Computed values

DFT (PBEsol) run on TiV3O8 [P2/m], +0.5% biaxial strain in the (001) plane finished: V/N = 10 Å^3/atom